First-principles data

Compound  Symmetry  Case  Functional  Remark  Formation energy [eV]
In4Ga2P5As  Cm  neutral P vacancy (site 3 of 5), 36-atom cell, from the pure elements  r2SCAN+D3(BJ)  doubtful: it includes the strain energy of another functional's geometry  2.7
La2Pd4Ge3As  P4mm  V_Ge (q = 0) (site 3 of 3), 30-atom supercell, elemental reference states  PBEsol  -  2.2
Ga6AlAs6Sb  R3m  V_As (q = 0) (site 5 of 6), 42-atom supercell, elemental reference states  PBEsol  -  3.1
ordered Mg1.5Zn0.5ScAu  P-4m2  Zn_Au (q = 0) (14-fold site), 32-atom supercell, elemental reference states  PBEsol  -  1.1
Au6CuInSn8  P-3m1  Cu_i (q = 0), 48-atom supercell, elemental reference states  r2SCAN  -  0.1
La5Ge2Sb  Fmmm  Ge_i (q = 0), 32-atom supercell, elemental reference states  HSE06  doubtful: it includes the strain energy of another functional's geometry  -0.3
Pt9Pd2Sb  P4/mmm  Pd_Pt (q = 0) (site 4 of 4), 24-atom supercell, elemental reference states  PBEsol  -  -0.2
ZrSHBr  -  neutral Br vacancy in a sheet, 48-atom cell, from the pure elements  LDA  doubtful: it includes the strain energy of another functional's geometry  3.7
YHfCo4  F-43m  neutral Co-on-Hf antisite, 24-atom cell, from the pure elements  r2SCAN  -  0.6
Fr2CuF5  P4/mmm  V_F (q = 0) (5-fold site), 32-atom supercell, elemental reference states  r2SCAN+D4  doubtful: it includes the strain energy of another functional's geometry  1.6
LaTe2S  -  V_Te (q = 0) in a sheet, 32-atom supercell, elemental reference states  PET-OMat-S (machine-learned potential)  -  0.2
Zn2Si3O8  C2/m  V_Zn (q = 0), 26-atom supercell, elemental reference states  HSE06  doubtful: it includes the strain energy of another functional's geometry  6.0
Bi2AsSe  R-3m  As_Bi (q = 0), 28-atom supercell, elemental reference states  SevenNet-0 (machine-learned potential)  doubtful: it relaxed to a cell whose proportions differ from the given one's by over 8%  -0.3
MnAu4Al2  I4/mmm  Mn_i (q = 0), 28-atom supercell, elemental reference states  LDA  doubtful: it includes the strain energy of another functional's geometry  0.4
ordered Hf0.75Zr0.25Co  R-3m  V_Hf (q = 0) (site 2 of 2), 32-atom supercell, elemental reference states  PBEsol  -  2.1
ordered Ta0.4Nb0.6Ru  P2/m  Ta_Ru (q = 0) (next to 4 Nb, 6 Ru and 4 Ta), 30-atom supercell, elemental reference states  PET-OMAD-S (machine-learned potential)  -  1.1